crystal & symmetry & system & measured & functional & remark & result \\
\hline
tetragonal La$_2$PdZnAs$_2$O$_2$ & P$\bar{4}$m2, No. 115 & uniaxial strain ∥ [100]: +0.8% & - & GGA-PBEsol & - & wavenumber of the lowest-lying optical phonon at the Brillouin zone centre (negative if imaginary) 57.77 cm⁻¹ \\
L12-ordered Au$_3$Cu & - & - & - & optB86b-vdW & - & wavenumber of the lowest-lying optical phonon at the Brillouin zone centre (negative if imaginary) 83.02 cm⁻¹ \\
rhombohedral Zn$_2$InGa$_3$O$_8$ & R$\bar{3}$m, No. 166 & - & - & r2SCAN meta-GGA & - & wavenumber of the lowest-lying optical phonon at the Brillouin zone centre (negative if imaginary) 105.7 cm⁻¹; mean phonon thermal conductivity κ$_{ph}$ at a temperature of 300 K 16.40 W/m·K; κ$_{ph}$(300 K) perpendicular to the c axis 15.31 W/m·K; c-axis component of the lattice thermal conductivity tensor at room temperature 18.58 W/m·K; isotopically pure lattice thermal conductivity κ$_{pure}$ at room temperature, averaged over x, y and z 16.59 W/m·K \\
hexagonal Hf$_2$Ta$_2$Al$_3$ & P6/mmm, No. 191 & - & - & PET-OMat-S (machine-learned potential) & - & wavenumber of the lowest-lying optical phonon at the Brillouin zone centre (negative if imaginary) 85.60 cm⁻¹ \\
monoclinic TiRhCu & C2/c, No. 15 & +3% (010) biaxial strain & - & HSE06 hybrid DFT & - & wavenumber of the lowest-lying optical phonon at the Brillouin zone centre (negative if imaginary) 47.43 cm⁻¹ \\
SnGe & P3m1 & +0.75% biaxial strain in the (11-20) plane & - & r2SCAN meta-GGA & - & wavenumber of the lowest-lying optical phonon at the Brillouin zone centre (negative if imaginary) 37.40 cm⁻¹ \\
orthorhombic SnTe (stannous telluride) & Cmcm, No. 63 & - & - & optB88-vdW & - & wavenumber of the lowest-lying optical phonon at the Brillouin zone centre (negative if imaginary) 17.58 cm⁻¹ \\
tetragonal Fr$_2$CsH$_3$ & I4/mmm, No. 139 & - & - & r2SCAN meta-GGA & - & wavenumber of the lowest-lying optical phonon at the Brillouin zone centre (negative if imaginary) 22.15 cm⁻¹; average high-frequency dielectric constant 3.072; direction-averaged n(0) 1.753; signed birefringence (n$_ε$ − n$_ω$) -0.002 \\
rhombohedral MgTi$_2$C & R3m, No. 160 & - & - & HSE06 hybrid DFT & - & wavenumber of the lowest-lying optical phonon at the Brillouin zone centre (negative if imaginary) 114.5 cm⁻¹ \\
rhombohedral Mg$_2$Cd$_3$S$_3$Te$_2$ & R3m, No. 160 & - & - & r2SCAN meta-GGA & - & wavenumber of the lowest-lying optical phonon at the Brillouin zone centre (negative if imaginary) 25.44 cm⁻¹ \\
hexagonal digallium trisulfide & - & +2% biaxial strain parallel to (0001), zero out-of-plane strain & unstrained Ga2S3 (β, monoclinic, Cc): size of the birefringence 0.0239 (single crystal); unstrained Ga2S3 (γ, F-43m): electronic permittivity 5.8 (298 K, infrared reflectivity) & r2SCAN meta-GGA & - & wavenumber of the lowest-lying optical phonon at the Brillouin zone centre (negative if imaginary) 44.95 cm⁻¹; average high-frequency dielectric constant 5.327; direction-averaged n(0) 2.308; signed birefringence (n$_ε$ − n$_ω$) 0.023 \\
Si2Ge3C & Imm2 & - & - & GFN1-xTB (tight binding) & - & wavenumber of the lowest-lying optical phonon at the Brillouin zone centre (negative if imaginary) 73.63 cm⁻¹ \\
rhombohedral In$_2$O$_3$ (diindium trioxide) & R$\bar{3}$, No. 148 & [11$\bar{2}$0]–[1$\bar{1}$00] shear strain: +0.75% & unstrained In2O3 (Ia-3): electronic permittivity 3.95, refractive index 1.95 (at 1250 nm) & r2SCAN meta-GGA & - & wavenumber of the lowest-lying optical phonon at the Brillouin zone centre (negative if imaginary) 112.0 cm⁻¹; average high-frequency dielectric constant 4.252; direction-averaged n(0) 2.062 \\
trigonal Zn$_2$ZrN$_2$ & P$\bar{3}$m1, No. 164 & - & - & r2SCAN meta-GGA & - & wavenumber of the lowest-lying optical phonon at the Brillouin zone centre (negative if imaginary) 35.86 cm⁻¹ \\
CsCl-type PdAl & - & +1.2% (001) biaxial strain & - & SG4 & doubtful: the k-mesh, or the interpolation on it, may be too coarse & wavenumber of the lowest-lying optical phonon at the Brillouin zone centre (negative if imaginary) 237.0 cm⁻¹ \\
tetragonal GdIr$_2$Ga$_2$ & I4/mmm, No. 139 & uniaxial strain ∥ [001]: -1% & - & GGA-PBEsol & - & wavenumber of the lowest-lying optical phonon at the Brillouin zone centre (negative if imaginary) 78.98 cm⁻¹ \\
monoclinic Cu$_2$HgSiSeS$_2$Te & Cm, No. 8 & uniaxial strain ∥ [100]: -0.5% & - & HSE06 hybrid DFT & - & wavenumber of the lowest-lying optical phonon at the Brillouin zone centre (negative if imaginary) 21.69 cm⁻¹ \\
kesterite Ag$_2$ZnSnTe$_4$ & - & - & - & PET-OMat-S (machine-learned potential) & - & wavenumber of the lowest-lying optical phonon at the Brillouin zone centre (negative if imaginary) 29.34 cm⁻¹ \\
AgCuCdSiTe4 & I-4 & - & - & HSE06 hybrid DFT & - & wavenumber of the lowest-lying optical phonon at the Brillouin zone centre (negative if imaginary) 37.64 cm⁻¹ \\
orthorhombic InAl$_5$PAs$_5$ & Pmm2, No. 25 & at p = 4 GPa & - & r2SCAN meta-GGA & - & wavenumber of the lowest-lying optical phonon at the Brillouin zone centre (negative if imaginary) 53.77 cm⁻¹; mean phonon thermal conductivity κ$_{ph}$ at a temperature of 300 K 32.05 W/m·K; isotopically pure lattice thermal conductivity κ$_{pure}$ at room temperature, averaged over x, y and z 32.08 W/m·K \\
orthorhombic Sn$_3$PbSi$_2$ & Imm2, No. 44 & - & - & r2SCAN meta-GGA & - & wavenumber of the lowest-lying optical phonon at the Brillouin zone centre (negative if imaginary) 34.49 cm⁻¹ \\
monoclinic Hf$_2$ZrS$_2$Se$_4$ & C2/m, No. 12 & -2% (001) biaxial strain & - & PET-OMat-S+D3(BJ) (machine-learned potential) & - & wavenumber of the lowest-lying optical phonon at the Brillouin zone centre (negative if imaginary) 57.56 cm⁻¹ \\
monoclinic PdSeO$_3$ (palladium(II) selenite) & P2$_1$/m, No. 11 & -1.6% (001) biaxial strain & - & rVV10 & - & wavenumber of the lowest-lying optical phonon at the Brillouin zone centre (negative if imaginary) 96.07 cm⁻¹ \\
ZrS2 & P63mc & -4.5% biaxial strain in the (0001) plane & - & BEEF-vdW & - & wavenumber of the lowest-lying optical phonon at the Brillouin zone centre (negative if imaginary) 13.83 cm⁻¹ \\